Simulation summary

DFT-LDA predicts that the V_Te^{×} defect (site 3 of 6) in ScSb3Te6 (space group No. 8) (supercell size: 30 atoms, reference: pure elements) (remark: doubtful: it includes the strain energy of another functional's geometry) has a formation energy of 3.20 eV.

r2SCAN meta-GGA gives the Se_S^{×} defect (site 1 of 3) in a sheet of HfSSe (supercell size: 27 atoms, reference: pure elements) (remark: doubtful: it includes the strain energy of another functional's geometry) a formation energy of 0.46 eV.

DFT (PBEsol) gives the V_Cd^{×} defect in pseudocubic CdIn2Se4 (supercell size: 28 atoms, reference: pure elements) a formation energy of 2.67 eV.

DFT (PBEsol) predicts that the V_Ti^{×} defect (12-fold site) in Ti2CSi (space group No. 25) (32-atom supercell, +0.8% in-plane biaxial strain, (001)-oriented in the ordered crystal's frame, pure-element reservoirs) has a formation energy of 2.61 eV.